Simulation summary

We ran DFT-r2SCAN on trigonal TiSnTaSe₆ (P3m1) (remark: doubtful: it includes the strain energy of another functional's geometry) and found that its energy of formation is -0.84 eV/atom.